Computed values

monoclinic MgCdZn2Si2O8 (C2, monoclinic) by r2SCAN (remark: doubtful: it includes the strain energy of another functional's geometry) → CdZnSiO4–MgZnSiO4 mixing energy (I212121 endmembers as reference) 14.44 meV per atom